Crystal	Symmetry	Functional	Remark	Enthalpy of formation [eV atom⁻¹]
Co2Mn3Ni4Pt3	P2/m	r2SCAN	doubtful: it includes the strain energy of another functional's geometry	-0.19
AgAl3CuHgY3	P-6	r²SCAN-L	doubtful: it includes the strain energy of another functional's geometry	-0.46